Computed values

amorphous InGaZnO<sub>4</sub> surface bearing 6.9 OH groups per nm², bis(ethylcyclopentadienyl)ruthenium adsorbed on a full inhibitor layer of butanethiol (bound by BuSH + OH* → C4H9S* + H2O; 5.2 per nm²), less one molecule per cell,, A = 1.16 nm² per cell / HSE06-D3(BJ)//r²SCAN+rVV10 (remark: not checked against measurements; one patch of a glass that a learned potential made; the slab has a lower form) / E<sub>ads</sub> of the molecule (negative = bound): -0.74 eV
amorphous HfO<sub>2</sub> surface bearing 6.7 OH groups per nm², reaction O-H* + HfCpCl3 → O-Hf(C5H5)Cl2* + HCl (HfCpCl3 = trichloro(cyclopentadienyl)hafnium), in-plane cell area 1.19 nm², pressure of the gas 10 Pa / transition-state theory on rev-vdW-DF2//r²SCAN+rVV10 (remark: this method missed its lab check on sticking probabilities; from a constrained structure, not a true saddle; one patch of a glass that a learned potential made; with estimated vibrations) / log10 of the net turnover frequency in s⁻¹ at 150 °C, neglecting competing reactions: 1.5 / log10 of the net turnover frequency in s⁻¹ at 250 °C, neglecting competing reactions: 3.5 / log10 of the net turnover frequency in s⁻¹ at 350 °C, neglecting competing reactions: 3.9 / log10 of the net turnover frequency in s⁻¹ at 450 °C, neglecting competing reactions: 3.5